DFT results

## tetragonal C1 Co4 Ga2 Mn2 (space group I4/mmm, no. 139)
DFT (r2SCAN) results
per-atom electron population of the occupied Mn(3d) states: 5.7
barycentre of the filled part of the Mn 3d band referenced to the Fermi energy: -2.69 eV
per-atom electron population of the occupied Co(3d) states: 7.8
barycentre of the filled part of the Co 3d band referenced to the Fermi energy: -2.23 eV
per-atom electron population of the occupied Ga(4s) states: 1.2
barycentre of the filled part of the Ga 4s band referenced to the Fermi energy: -7.57 eV

## monoclinic C<sub>10</sub>H<sub>12</sub>ClNO<sub>3</sub> (space group P2<sub>1</sub>, no. 4)
r2SCAN+rVV10 results
per-atom electron population of the occupied C(2p) states: 2.7
normalized first moment of the occupied C 2p projected density of states about the VBM: -4.88 eV
per-atom electron population of the occupied H(1s) states: 0.7
normalized first moment of the occupied H 1s projected density of states about the VBM: -5.30 eV
per-atom electron population of the occupied O(2p) states: 4.7
normalized first moment of the occupied O 2p projected density of states about the VBM: -3.26 eV

## tetragonal Ga1 Mn4 Ti3 (space group P4/mmm, no. 123)
DFT (r2SCAN) results
per-atom electron population of the occupied Ti(3d) states: 2.9
barycentre of the filled part of the Ti 3d band referenced to the Fermi energy: -1.61 eV
per-atom electron population of the occupied Mn(3d) states: 5.8
barycentre of the filled part of the Mn 3d band referenced to the Fermi energy: -2.36 eV
per-atom electron population of the occupied Ga(4s) states: 1.3
barycentre of the filled part of the Ga 4s band referenced to the Fermi energy: -7.23 eV

## orthorhombic Ni3 Pt3 Sn2 (space group Pmmm, no. 47)
DFT (r2SCAN) results
per-atom electron population of the occupied Sn(5p) states: 2.7
barycentre of the filled part of the Sn 5p band referenced to the Fermi energy: -4.95 eV

## monoclinic Na1 P1 S4 Sr1 (space group P2<sub>1</sub>/m, no. 11)
r2SCAN+rVV10 results
per-atom electron population of the occupied P(3p) states: 2.8
per-atom electron population of the occupied S(3p) states: 4.8
normalized first moment of the occupied S 3p projected density of states about the VBM: -2.00 eV

## monoclinic K2 Pb1 Pu1 Se4 (space group P2/m, no. 10)
r2SCAN+rVV10 results
per-atom electron population of the occupied K(3p) states: 6.0
normalized first moment of the occupied K 3p projected density of states about the VBM: -13.61 eV
per-atom electron population of the occupied Pb(6s) states: 1.9
normalized first moment of the occupied Pb 6s projected density of states about the VBM: -6.68 eV
per-atom electron population of the occupied Pb(6p) states: 1.6
per-atom electron population of the occupied Pu(6d) states: 2.3

## MnPt3Ga2 (space group C2/m)
DFT (r2SCAN) results
per-atom electron population of the occupied Ga(4p) states: 2.3
barycentre of the filled part of the Ga 4p band referenced to the Fermi energy: -4.98 eV

## monoclinic Ag1 Br6 K2 Sb1 (space group P2<sub>1</sub>/c, no. 14)
r2SCAN+rVV10 results
per-atom electron population of the occupied K(3p) states: 6.0
normalized first moment of the occupied K 3p projected density of states about the VBM: -13.17 eV
per-atom electron population of the occupied Ag(4d) states: 9.9
normalized first moment of the occupied Ag 4d projected density of states about the VBM: -2.84 eV
per-atom electron population of the occupied Sb(5s) states: 2.0
normalized first moment of the occupied Sb 5s projected density of states about the VBM: -8.21 eV

## trigonal C2 Cr1 In2 V3 (space group P3m1, no. 156)
DFT (r2SCAN) results
per-atom electron population of the occupied V(3d) states: 3.9
barycentre of the filled part of the V 3d band referenced to the Fermi energy: -2.47 eV
per-atom electron population of the occupied Cr(3d) states: 5.0
barycentre of the filled part of the Cr 3d band referenced to the Fermi energy: -2.52 eV
per-atom electron population of the occupied In(5s) states: 1.1
barycentre of the filled part of the In 5s band referenced to the Fermi energy: -6.05 eV

## orthorhombic Ag1 Au2 Zn8 (space group Immm, no. 71)
DFT (r2SCAN) results
per-atom electron population of the occupied Ag(4d) states: 9.8
barycentre of the filled part of the Ag 4d band referenced to the Fermi energy: -5.78 eV
per-atom electron population of the occupied Au(5d) states: 9.8
barycentre of the filled part of the Au 5d band referenced to the Fermi energy: -5.52 eV
per-atom electron population of the occupied Zn(3d) states: 10
barycentre of the filled part of the Zn 3d band referenced to the Fermi energy: -7.86 eV

## hexagonal Al1 Zn1 Zr1 (space group P6<sub>3</sub>/mmc, no. 194)
DFT (r2SCAN) results
per-atom electron population of the occupied Zr(4d) states: 3.4
barycentre of the filled part of the Zr 4d band referenced to the Fermi energy: -1.93 eV
per-atom electron population of the occupied Zn(3d) states: 9.9
barycentre of the filled part of the Zn 3d band referenced to the Fermi energy: -7.52 eV
per-atom electron population of the occupied Al(3p) states: 2.8
barycentre of the filled part of the Al 3p band referenced to the Fermi energy: -2.71 eV

## monoclinic Ag1 Ba3 Sn1 (space group P2<sub>1</sub>/m, no. 11)
DFT (r2SCAN) results
per-atom electron population of the occupied Sn(5p) states: 4.3
barycentre of the filled part of the Sn 5p band referenced to the Fermi energy: -1.30 eV

## Rb3Y2(BO3)3 (space group Pna21)
DFT (r2SCAN) results
per-atom electron population of the occupied O(2p) states: 5.0
normalized first moment of the occupied O 2p projected density of states about the VBM: -2.27 eV

## K3Bi2PuS6 (space group C2/m)
r2SCAN+rVV10 results
per-atom electron population of the occupied Pu(5f) states: 5.3
normalized first moment of the occupied Pu 5f projected density of states about the VBM: -0.55 eV
per-atom electron population of the occupied S(3p) states: 4.8
normalized first moment of the occupied S 3p projected density of states about the VBM: -2.75 eV

## TiTeSe (space group P21/m)
r2SCAN+rVV10 results
per-atom electron population of the occupied Se(4p) states: 4.5
barycentre of the filled part of the Se 4p band referenced to the Fermi energy: -3.32 eV

## VCuSn4 (space group P4/mcc)
DFT (r2SCAN) results
per-atom electron population of the occupied Sn(5p) states: 2.6
barycentre of the filled part of the Sn 5p band referenced to the Fermi energy: -3.48 eV

## monoclinic Ca4 Ni2 Zn3 (space group C2/m, no. 12)
DFT (r2SCAN) results
per-atom electron population of the occupied Ni(3d) states: 9.1
barycentre of the filled part of the Ni 3d band referenced to the Fermi energy: -1.64 eV
per-atom electron population of the occupied Zn(3d) states: 10
barycentre of the filled part of the Zn 3d band referenced to the Fermi energy: -7.27 eV

## Sc5ZrRh6 (space group Cmmm)
DFT (r2SCAN) results
per-atom electron population of the occupied Sc(3d) states: 1.8
barycentre of the filled part of the Sc 3d band referenced to the Fermi energy: -2.86 eV
per-atom electron population of the occupied Zr(4d) states: 2.9
barycentre of the filled part of the Zr 4d band referenced to the Fermi energy: -3.27 eV
per-atom electron population of the occupied Rh(4d) states: 8.4
barycentre of the filled part of the Rh 4d band referenced to the Fermi energy: -3.13 eV

## rhombohedral Fe1 La1 Si2 (space group R-3m, no. 166)
DFT (r2SCAN) results
per-atom electron population of the occupied La(5d) states: 2.4
barycentre of the filled part of the La 5d band referenced to the Fermi energy: -2.17 eV
per-atom electron population of the occupied La(4f) states: 0.2
barycentre of the filled part of the La 4f band referenced to the Fermi energy: -1.77 eV
per-atom electron population of the occupied Fe(3d) states: 6.9
barycentre of the filled part of the Fe 3d band referenced to the Fermi energy: -2.26 eV

## FeNi2Cu (space group P4/mmm)
DFT (r2SCAN) results
per-atom electron population of the occupied Fe(3d) states: 6.7
barycentre of the filled part of the Fe 3d band referenced to the Fermi energy: -3.09 eV
per-atom electron population of the occupied Ni(3d) states: 8.9
barycentre of the filled part of the Ni 3d band referenced to the Fermi energy: -1.99 eV
per-atom electron population of the occupied Cu(3d) states: 9.8
barycentre of the filled part of the Cu 3d band referenced to the Fermi energy: -2.95 eV

## triclinic Lu3 O7 Ta1 (space group P-1, no. 2)
DFT (r2SCAN) results
per-atom electron population of the occupied O(2p) states: 4.9
normalized first moment of the occupied O 2p projected density of states about the VBM: -2.46 eV

## GdSn3 (space group Pm-3m)
DFT (r2SCAN) results
per-atom electron population of the occupied Sn(5p) states: 2.5
barycentre of the filled part of the Sn 5p band referenced to the Fermi energy: -3.24 eV

## hexagonal Hf3 In3 Ir2 (space group P-62m, no. 189)
DFT (r2SCAN) results
per-atom electron population of the occupied In(5p) states: 2.3
barycentre of the filled part of the In 5p band referenced to the Fermi energy: -3.40 eV

## cubic N8 Sc1 Zr6 (space group Fm-3m, no. 225)
DFT (r2SCAN) results
per-atom electron population of the occupied Sc(3d) states: 1.4
barycentre of the filled part of the Sc 3d band referenced to the Fermi energy: -3.73 eV
per-atom electron population of the occupied Zr(4d) states: 2.2
barycentre of the filled part of the Zr 4d band referenced to the Fermi energy: -4.04 eV
per-atom electron population of the occupied N(2p) states: 4.1
barycentre of the filled part of the N 2p band referenced to the Fermi energy: -4.09 eV

## triclinic C<sub>16</sub>H<sub>13</sub>NO (space group P-1, no. 2)
r2SCAN+rVV10 results
per-atom electron population of the occupied N(2p) states: 3.6
normalized first moment of the occupied N 2p projected density of states about the VBM: -6.16 eV

## monoclinic Ni1 S4 Sr1 U1 (space group P2<sub>1</sub>/m, no. 11)
DFT (r2SCAN) results
per-atom electron population of the occupied Ni(3d) states: 8.7
barycentre of the filled part of the Ni 3d band referenced to the Fermi energy: -2.02 eV
per-atom electron population of the occupied U(6d) states: 2.5
per-atom electron population of the occupied U(5f) states: 2.9
barycentre of the filled part of the U 5f band referenced to the Fermi energy: -0.86 eV
per-atom electron population of the occupied S(3p) states: 4.7

## triclinic Br4 Pu1 Sc1 (space group P-1, no. 2)
r2SCAN+rVV10 results
per-atom electron population of the occupied Sc(3d) states: 1.7
normalized first moment of the occupied Sc 3d projected density of states about the VBM: -2.71 eV
per-atom electron population of the occupied Pu(6d) states: 1.6
normalized first moment of the occupied Pu 6d projected density of states about the VBM: -4.51 eV
per-atom electron population of the occupied Pu(5f) states: 5.7
normalized first moment of the occupied Pu 5f projected density of states about the VBM: -0.79 eV

## hexagonal Au2 Ga3 Mg3 Rh1 (space group P-62m, no. 189)
DFT (r2SCAN) results
per-atom electron population of the occupied Rh(4d) states: 8.5
barycentre of the filled part of the Rh 4d band referenced to the Fermi energy: -2.77 eV
per-atom electron population of the occupied Au(5d) states: 9.7
barycentre of the filled part of the Au 5d band referenced to the Fermi energy: -5.38 eV
per-atom electron population of the occupied Ga(4s) states: 1.4
barycentre of the filled part of the Ga 4s band referenced to the Fermi energy: -6.58 eV

## triclinic C<sub>15</sub>H<sub>15</sub>FN<sub>2</sub>O<sub>3</sub> (space group P-1, no. 2)
r2SCAN+rVV10 results
per-atom electron population of the occupied N(2p) states: 3.8
normalized first moment of the occupied N 2p projected density of states about the VBM: -5.26 eV
per-atom electron population of the occupied F(2p) states: 5.3
normalized first moment of the occupied F 2p projected density of states about the VBM: -5.49 eV

## rhombohedral Ba3 In4 O9 (space group R32, no. 155)
DFT (r2SCAN) results
per-atom electron population of the occupied O(2p) states: 5.1
normalized first moment of the occupied O 2p projected density of states about the VBM: -1.52 eV

## tetragonal Ag6 O8 Se1 Si1 (space group I4<sub>1</sub>/amd, no. 141)
DFT (r2SCAN) results
per-atom electron population of the occupied O(2p) states: 5.0
barycentre of the filled part of the O 2p band referenced to the Fermi energy: -4.40 eV

## rhombohedral Bi1 Cs1 I6 K2 (space group R3, no. 146)
r2SCAN+rVV10 results
per-atom electron population of the occupied Cs(5p) states: 6.0
normalized first moment of the occupied Cs 5p projected density of states about the VBM: -7.11 eV
per-atom electron population of the occupied K(3p) states: 6.0
normalized first moment of the occupied K 3p projected density of states about the VBM: -12.43 eV
per-atom electron population of the occupied Bi(6s) states: 2.0
normalized first moment of the occupied Bi 6s projected density of states about the VBM: -9.76 eV